We ran r²SCAN+rVV10 on rhombohedral Ca-Co-Ag compound Ca2Co3Ag (space group #166) and found that its volume is 17 A^3/atom.